DFT results

PBEsol+D3 run on Be3Zn5S8 (P3m1) (remark: doubtful: it includes the strain energy of another functional's geometry) finished: E_f = -0.94 eV atom⁻¹
MACE-MPA-0 (machine-learned potential) run on Sr2AgAuAsPO8 (#38) finished: E_f = -1.97 eV atom⁻¹
r2SCAN run on Hf2Ti2N3 (#44) finished: E_f = -1.65 eV atom⁻¹
LDA+SOC run on BaCu2GaGe (#119) (remark: doubtful: it includes the strain energy of another functional's geometry) finished: E_f = -0.23 eV atom⁻¹
r2SCAN run on Ru2PtGa4 (#139) finished: E_f = -0.41 eV atom⁻¹
rVV10 run on Zr3Se5Te (#156) finished: E_f = -1.23 eV atom⁻¹
r2SCAN run on KZn4P3 (#166) finished: E_f = -0.40 eV atom⁻¹
SevenNet-0 (machine-learned potential) run on Sr2RuGaO6 (#225) (remark: not the ground state) finished: E_f = -2.00 eV atom⁻¹